Calculated properties

We ran HSE06 hybrid DFT on interstitial hydrogen near the interface of an Al2O3 layer on In-terminated InAs(001) (2.0 Å into the InAs from interface 2, the lower cation-terminated (001) face of InAs against Al2O3, bonded to 1 As at charge +1, bonded to 1 In at charge -1) (remark: one site in one model; shallow levels aren't counted; includes a wider rearrangement of the stack) and found that its stable charge across the gap of InAs is 1 e.
When interstitial H near the interface of HfO2 on In-terminated InAs(001) (6.2 Å into the InAs from interface 1, the upper cation-terminated (001) face of InAs against HfO2, bonded to 1 As at charge +1, bonded to 1 In at charge -1) is calculated with r2SCAN meta-GGA (remark: one site in one model; shallow levels aren't counted), the stable charge across the gap of InAs is 1 e.